Computed values

Si dangling bond (three C back bonds) near the interface of SiO2 with the polar faces of 4H-SiC, 0.8 Å into the 4H-SiC from interface 1, the Si face, (0001), of 4H-SiC against SiO2, total charge 0, reaction: Si• + H2 → Si-H + H; r2SCAN+rVV10 + transition-state theory with a kT/h prefactor (remark: one path at one site in one model; the released atom ends up bonded, not free; the same calculation in HSE06 missed its lab check); order of magnitude, log10(k/s⁻¹), of the forward rate with zero-point vibrational energy correction at 125 °C 2.8; order of magnitude, log10(k/s⁻¹), of the forward rate with zero-point vibrational energy correction at 400 °C 7.2; log10(k_reverse [s⁻¹]) at 125 °C, incl. ZPE -10.9; log10(k_reverse [s⁻¹]) at 400 °C, incl. ZPE -1.0
Si dangling bond with mixed Ge/O/Si backbonding near the interface of a HfO2/SiO2 stack on Si0.75Ge0.25(001) pseudomorphic to Si, 0.6 Å into the Si0.75Ge0.25 from interface 1, the upper (001) face of Si0.75Ge0.25 against SiO2, total charge 0, reaction: among the atoms of Si-Cl + H2O, a step that breaks Si-Cl and O-H and forms Si-O, Hf-Cl and O-H; r2SCAN + transition-state theory with a kT/h prefactor (remark: one path at one site in one model; a more direct path may be much lower; not checked against measurements); order of magnitude, log10(k/s⁻¹), of the forward rate with zero-point vibrational energy correction at 125 °C -10.9; order of magnitude, log10(k/s⁻¹), of the forward rate with zero-point vibrational energy correction at 400 °C -1.0; log10(k_reverse [s⁻¹]) at 125 °C, incl. ZPE -36.9; log10(k_reverse [s⁻¹]) at 400 °C, incl. ZPE -16.3
an N vacancy near the interface of Si3N4 on the polar faces of GaN, 3.4 Å into the amorphous Si3N4 from interface 1, the Ga face, (0001), of GaN against Si3N4, total charge +1, reaction: the N vacancy + H2 → 2 H on its cations; HISS + transition-state theory with a kT/h prefactor (remark: one path at one site in one model; not checked against measurements); order of magnitude, log10(k/s⁻¹), of the forward rate with zero-point vibrational energy correction at 125 °C 3.3; order of magnitude, log10(k/s⁻¹), of the forward rate with zero-point vibrational energy correction at 400 °C 7.5; log10(k_reverse [s⁻¹]) at 125 °C, incl. ZPE -9.7; log10(k_reverse [s⁻¹]) at 400 °C, incl. ZPE -0.2
O-vacancy defect near the SiO2/Si(001) interface, structure 2, 1.4 Å into the amorphous SiO2 from interface 1, total charge +1, reaction: Si-H-Si → Si-Si + H on a nearby anion; r2SCAN + transition-state theory with a kT/h prefactor (remark: one path at one site in one model; not checked against measurements); order of magnitude, log10(k/s⁻¹), of the forward rate with zero-point vibrational energy correction at 125 °C -11.8; order of magnitude, log10(k/s⁻¹), of the forward rate with zero-point vibrational energy correction at 400 °C -1.5; log10(k_reverse [s⁻¹]) at 125 °C, incl. ZPE -3.6; log10(k_reverse [s⁻¹]) at 400 °C, incl. ZPE 3.4
regular silicon-silicon bond near the interface of Si4O5N2 on Si(001), 1.0 Å into the Si from interface 1, total charge 0, reaction: Si-Si + H2 → Si-H + H-Si; r2SCAN+rVV10 + transition-state theory with a kT/h prefactor (remark: one path at one site in one model; not checked against measurements); order of magnitude, log10(k/s⁻¹), of the forward rate with zero-point vibrational energy correction at 125 °C -14.0; order of magnitude, log10(k/s⁻¹), of the forward rate with zero-point vibrational energy correction at 400 °C -2.8; log10(k_reverse [s⁻¹]) at 125 °C, incl. ZPE -6.8; log10(k_reverse [s⁻¹]) at 400 °C, incl. ZPE 1.5
three-coordinated Si defect (2 × Si, 1 × O neighbors) near the interface of Si(001) with a SiO2/HfO2 stack, SiO2 next to the Si, 0.6 Å into the Si from interface 1, the upper (001) face of Si against SiO2, total charge 0, reaction: Si-H + NH3 → Si-NH2 + H2; r2SCAN+rVV10 + transition-state theory with a kT/h prefactor (remark: one path at one site in one model; an end point may not be fully relaxed; not checked against measurements); order of magnitude, log10(k/s⁻¹), of the forward rate with zero-point vibrational energy correction at 125 °C -3.6; order of magnitude, log10(k/s⁻¹), of the forward rate with zero-point vibrational energy correction at 400 °C 3.4; log10(k_reverse [s⁻¹]) at 125 °C, incl. ZPE -6.2; log10(k_reverse [s⁻¹]) at 400 °C, incl. ZPE 1.8
a Ga dangling bond (backed by three N) near the interface of Al2O3 on Al0.25Ga0.75N(0001), 0.9 Å into the Al0.25Ga0.75N from interface 1, the Ga face, (0001), of Al0.25Ga0.75N against Al2O3, total charge 0, reaction: Ga• + HF → Ga-F + H; HSE06 + transition-state theory with a kT/h prefactor (remark: one path at one site in one model; the released atom ends up bonded, not free; the reactants have a lower arrangement; not checked against measurements); order of magnitude, log10(k/s⁻¹), of the forward rate with zero-point vibrational energy correction at 125 °C 4.2; order of magnitude, log10(k/s⁻¹), of the forward rate with zero-point vibrational energy correction at 400 °C 8.0
Ga3≡N• dangling bond near the Al2SiO5/GaN(0001) interface, 1.0 Å into the GaN from interface 2, the N face, (000-1), of GaN against Al2SiO5, total charge 0, reaction: N• + H2 → N-H + H; HISS + transition-state theory with a kT/h prefactor (remark: one path at one site in one model; not checked against measurements); order of magnitude, log10(k/s⁻¹), of the forward rate with zero-point vibrational energy correction at 125 °C 9.3; order of magnitude, log10(k/s⁻¹), of the forward rate with zero-point vibrational energy correction at 400 °C 11.0; log10(k_reverse [s⁻¹]) at 125 °C, incl. ZPE 4.0; log10(k_reverse [s⁻¹]) at 400 °C, incl. ZPE 7.9
V_O near the a-SiO2/a-InGaZnO4 interface, model 2, 6.4 Å into the amorphous InGaZnO4 from interface 2, total charge +1, reaction: H in the O vacancy → the vacancy + H on a nearby anion; HSE06 + transition-state theory with a kT/h prefactor (remark: one path at one site in one model; not checked against measurements); order of magnitude, log10(k/s⁻¹), of the forward rate with zero-point vibrational energy correction at 125 °C -10.6; order of magnitude, log10(k/s⁻¹), of the forward rate with zero-point vibrational energy correction at 400 °C -0.8; log10(k_reverse [s⁻¹]) at 125 °C, incl. ZPE -3.7; log10(k_reverse [s⁻¹]) at 400 °C, incl. ZPE 3.3
Ga3≡N• dangling bond near the SiO2/GaN(1-100) interface, 0.7 Å into the GaN from interface 2, total charge 0, reaction: N• + H2 → N-H + H; HSE06 + transition-state theory with a kT/h prefactor (remark: one path at one site in one model; not checked against measurements); order of magnitude, log10(k/s⁻¹), of the forward rate with zero-point vibrational energy correction at 125 °C 10.4; order of magnitude, log10(k/s⁻¹), of the forward rate with zero-point vibrational energy correction at 400 °C 11.6; log10(k_reverse [s⁻¹]) at 125 °C, incl. ZPE 4.9; log10(k_reverse [s⁻¹]) at 400 °C, incl. ZPE 8.4
near-interface regular oxygen atom, a-HfO2 on a-InGaZnO4, 2.8 Å into the amorphous InGaZnO4 from interface 2, total charge +1, reaction: O-H → H on another O, sought towards the channel's middle; HSE06 + transition-state theory with a kT/h prefactor (remark: one path at one site in one model; not checked against measurements); order of magnitude, log10(k/s⁻¹), of the forward rate with zero-point vibrational energy correction at 125 °C 8.1; order of magnitude, log10(k/s⁻¹), of the forward rate with zero-point vibrational energy correction at 400 °C 10.3
a Ge dangling bond (backed by three Ge) near the interface of GeO2 on Ge(001), 0.9 Å into the Ge from interface 1, total charge +1, reaction: Ge-H + H in a bond of the channel → bare Ge + H2; HISS + transition-state theory with a kT/h prefactor (remark: one path at one site in one model; an end point may not be fully relaxed; more than one step, with one saddle converged; the reactants have a lower arrangement; not checked against measurements); order of magnitude, log10(k/s⁻¹), of the forward rate with zero-point vibrational energy correction at 125 °C -1.0; order of magnitude, log10(k/s⁻¹), of the forward rate with zero-point vibrational energy correction at 400 °C 4.9
O vacancy near the SiO2/Si0.75Ge0.25(001) interface, Si0.75Ge0.25 coherently strained to Si, 0.9 Å into the Si0.75Ge0.25 from interface 1, total charge 0, reaction: Si-Si + HF → Si-F + H-Si; r2SCAN + transition-state theory with a kT/h prefactor (remark: one path at one site in one model; the reactants have a lower arrangement; not checked against measurements); order of magnitude, log10(k/s⁻¹), of the forward rate with zero-point vibrational energy correction at 125 °C 4.2; order of magnitude, log10(k/s⁻¹), of the forward rate with zero-point vibrational energy correction at 400 °C 8.0
Ge DB (Ge_2Si back-bonded) near SiO2/relaxed Si0.25Ge0.75(001), 0.5 Å into the Si0.25Ge0.75 from interface 2, total charge 0, reaction: Ge• + H2 → Ge-H + H; HISS + transition-state theory with a kT/h prefactor (remark: one path at one site in one model; the released atom ends up bonded, not free; more than one step, with one saddle converged; the same calculation in HSE06 missed its lab check); order of magnitude, log10(k/s⁻¹), of the forward rate with zero-point vibrational energy correction at 125 °C -3.0; order of magnitude, log10(k/s⁻¹), of the forward rate with zero-point vibrational energy correction at 400 °C 3.7
an O vacancy near the interface of amorphous HfO2 on amorphous InGaZn4O7, 2.7 Å into the amorphous InGaZn4O7 from interface 1, total charge +1, reaction: H in the O vacancy → the vacancy + H on a nearby anion; HSE06 + transition-state theory with a kT/h prefactor (remark: one path at one site in one model; the reactants have a lower arrangement; not checked against measurements); order of magnitude, log10(k/s⁻¹), of the forward rate with zero-point vibrational energy correction at 125 °C -2.0; order of magnitude, log10(k/s⁻¹), of the forward rate with zero-point vibrational energy correction at 400 °C 4.3
O-vacancy defect near the interface of an amorphous La2O3 film on amorphous SiO2, 6.1 Å into the amorphous La2O3 from interface 1, total charge +1, reaction: H in the O vacancy → the vacancy + H on a nearby anion; r2SCAN + transition-state theory with a kT/h prefactor (remark: one path at one site in one model; a lower spin state wasn't relaxed; not checked against measurements); order of magnitude, log10(k/s⁻¹), of the forward rate with zero-point vibrational energy correction at 125 °C -16.1; order of magnitude, log10(k/s⁻¹), of the forward rate with zero-point vibrational energy correction at 400 °C -4.0; log10(k_reverse [s⁻¹]) at 125 °C, incl. ZPE 8.4; log10(k_reverse [s⁻¹]) at 400 °C, incl. ZPE 10.5
near-interface As dangling bond back-bonded to one Al, one Ga and one In in Al2O3/As-terminated In0.5Ga0.5As(001), 1.1 Å into the In0.5Ga0.5As from interface 1, the upper As-terminated (001) face of In0.5Ga0.5As against Al2O3, total charge 0, reaction: among the atoms of As• + H2O, a step that breaks O-H and forms As-H; r2SCAN + transition-state theory with a kT/h prefactor (remark: one path at one site in one model; a more direct path may be much lower; may include a change elsewhere in the stack; not checked against measurements); order of magnitude, log10(k/s⁻¹), of the forward rate with zero-point vibrational energy correction at 125 °C 10.8; order of magnitude, log10(k/s⁻¹), of the forward rate with zero-point vibrational energy correction at 400 °C 11.9
regular Si-N bond near the interface of Si2N2O on Si(001), 2.2 Å into the amorphous Si2N2O from interface 1, total charge 0, reaction: Si-N + H2 → Si-H + H-N; HISS + transition-state theory with a kT/h prefactor (remark: one path at one site in one model; not checked against measurements); order of magnitude, log10(k/s⁻¹), of the forward rate with zero-point vibrational energy correction at 125 °C 0.8; order of magnitude, log10(k/s⁻¹), of the forward rate with zero-point vibrational energy correction at 400 °C 6.0; log10(k_reverse [s⁻¹]) at 125 °C, incl. ZPE -10.2; log10(k_reverse [s⁻¹]) at 400 °C, incl. ZPE -0.5
N DB with two Si back bonds near the Si3N4/Al0.25Ga0.75N interfaces on the polar faces, 3.3 Å into the amorphous Si3N4 from interface 2, the N face, (000-1), of Al0.25Ga0.75N against Si3N4, total charge 0, reaction: N• + H2 → N-H + H; HSE06 + transition-state theory with a kT/h prefactor (remark: one path at one site in one model; the released atom ends up bonded, not free; an end point may not be fully relaxed; more than one step, with one saddle converged; the reactants have a lower arrangement; not checked against measurements); order of magnitude, log10(k/s⁻¹), of the forward rate with zero-point vibrational energy correction at 125 °C 9.2; order of magnitude, log10(k/s⁻¹), of the forward rate with zero-point vibrational energy correction at 400 °C 11.0
O-vacancy defect near the interface of an amorphous HfO2 film on amorphous In3GaZn2O8, 2.0 Å into the amorphous HfO2 from interface 1, total charge +1, reaction: H in the O vacancy → the vacancy + H on a nearby anion; r2SCAN + transition-state theory with a kT/h prefactor (remark: one path at one site in one model; may include a change elsewhere in the stack; not checked against measurements); order of magnitude, log10(k/s⁻¹), of the forward rate with zero-point vibrational energy correction at 125 °C -10.3; order of magnitude, log10(k/s⁻¹), of the forward rate with zero-point vibrational energy correction at 400 °C -0.6
oxygen vacancy (V_O) in the vicinity of the Al2O3/GaN(0001) interface, 4.8 Å into the amorphous Al2O3 from interface 1, the Ga face, (0001), of GaN against Al2O3, total charge 0, reaction: the O vacancy + H2 → 2 H on its cations; r2SCAN+rVV10 + transition-state theory with a kT/h prefactor (remark: one path at one site in one model; not checked against measurements); order of magnitude, log10(k/s⁻¹), of the forward rate with zero-point vibrational energy correction at 125 °C 1.1; order of magnitude, log10(k/s⁻¹), of the forward rate with zero-point vibrational energy correction at 400 °C 6.1; log10(k_reverse [s⁻¹]) at 125 °C, incl. ZPE -13.0; log10(k_reverse [s⁻¹]) at 400 °C, incl. ZPE -2.2
O-vacancy defect near the interface of an amorphous Al2O3 film on amorphous SiO2, 1.2 Å into the amorphous Al2O3 from interface 1, total charge +1, reaction: H in the O vacancy → the vacancy + H on a nearby anion; HISS + transition-state theory with a kT/h prefactor (remark: one path at one site in one model; an end point may not be fully relaxed; not checked against measurements); order of magnitude, log10(k/s⁻¹), of the forward rate with zero-point vibrational energy correction at 125 °C -19.2; order of magnitude, log10(k/s⁻¹), of the forward rate with zero-point vibrational energy correction at 400 °C -5.9; log10(k_reverse [s⁻¹]) at 125 °C, incl. ZPE 3.1; log10(k_reverse [s⁻¹]) at 400 °C, incl. ZPE 7.3
an N dangling bond (backed by two Si) near the interface of Si3N4 on Si(001), 1.6 Å into the amorphous Si3N4 from interface 2, total charge 0, reaction: N-H → bare N + H in a nearby bond; r2SCAN + transition-state theory with a kT/h prefactor (remark: one path at one site in one model; not checked against measurements); order of magnitude, log10(k/s⁻¹), of the forward rate with zero-point vibrational energy correction at 125 °C -22.8; order of magnitude, log10(k/s⁻¹), of the forward rate with zero-point vibrational energy correction at 400 °C -8.0; log10(k_reverse [s⁻¹]) at 125 °C, incl. ZPE 2.0; log10(k_reverse [s⁻¹]) at 400 °C, incl. ZPE 6.7
a Ga dangling bond (backed by three N) near the interface of SiO2 on the polar faces of Al0.25Ga0.75N, 0.6 Å into the Al0.25Ga0.75N from interface 1, the metal face, (0001), of Al0.25Ga0.75N against SiO2, total charge 0, reaction: among the atoms of Ga• + HF, a step that breaks O-H and forms O-H; HSE06 + transition-state theory with a kT/h prefactor (remark: one path at one site in one model; a more direct path may be much lower; the reactants have a lower arrangement; not checked against measurements); order of magnitude, log10(k/s⁻¹), of the forward rate with zero-point vibrational energy correction at 125 °C 0.0; order of magnitude, log10(k/s⁻¹), of the forward rate with zero-point vibrational energy correction at 400 °C 5.5